DFT results

crystal; case; method; remark; shortest Si–O bond length [Å]; length of the longest silicon–oxygen bond [Å]; length of the Si-N bond to the adsorbed species [Å]
a-SiO2 with OH coverage of 4.1 nm⁻²; "surface Si atom (bonded to 4 O, and to N of the adsorbate; 1.4 Å below the adsorbate-free surface's top heavy atom) beside intact adsorbed Hf(NEtMe)4, coverage 0.69 per nm²"; r2SCAN+rVV10; "one small patch, and a learned potential made the glass; the surface is metastable, as it has a lower form; at best metastable, as a reacted form is lower"; 1.68; 1.84; 1.86